Calculated properties

B3LYP-D4/C-PCM run on solvated second intermediate (INT2) in F⁻ cleavage of the Si-Ge bond of cluster Si(GeH3)(OH)2-GeH3 (SiGe model) in aqueous solution, 4 further explicit waters, etchant at 1 mol/L, associative path; at this point: with the bond broken and a new group on the center finished: length of the Si–Ge bond to the leaving group = 4.126 Å, silicon–fluorine distance in the new bond = 1.627 Å, angle between the newly formed bond and the leaving-group bond = 151 °
B3LYP-D4/C-PCM run on second transition state in the aqueous cleavage of the Si-Ge bond of Si(OH)2-Ge on an edge of a ten-atom cage cut from silicon and capped with H, as on a (100) face, with Si elsewhere (a cluster model of SiGe) by F⁻, 3 further explicit waters, etchant at 1 mol/L, associative path; at this point: Si-Ge breaks finished: length of the Si–Ge bond to the leaving group = 3.031 Å, imaginary frequency (absolute value) = 54 1/cm